First-principles data

According to r2SCAN ΔSCF, an O atom (neighbours Ga at 1.82 Å (which has 4 O), Zn at 1.98 Å (5 O), In at 2.14 Å (4 O); 2.4 Å from the defect) at an O vacancy (charge 0; the missing O was bonded to 1 In and 2 Ga; nearest metals Ga at 1.6 Å, In at 1.7 Å, Ga at 2.5 Å, Zn at 3.0 Å and Ga at 3.5 Å) in InGaZnO₄ (amorphous, low density, 5.53 g/cm³) (remark: not checked against measurements; a learned potential made the glass) has an EB(O 1s) − ⟨EB(O 1s, defect-free film)⟩ of -0.06 eV.